DFT results

## Co3Ag2Cu2 (Cm), P = 10 GPa
PBEsol results
volume: 12 Å³ per atom

## ZrTeF2 (Pmmn), in the unit cell of ThTeF2
HSE06 results
onset of strong absorption (10 per μm): 1.732 eV
reflectance at 589 nm: 41.86 %
refractive index at 589 nm: 4.120
extinction coefficient at 589 nm: 1.460
refractive index at 193 nm: 1.597
extinction coefficient at 193 nm: 0.674

## C26H12Br4GaS14 (P21/m)
HSE06+D3(BJ) results
density of states within about 0.4 eV of the Fermi level: 0.045 states/eV per atom

## Ti2TaRh (Ama2)
LAK results
calculated band gap: 0.0 eV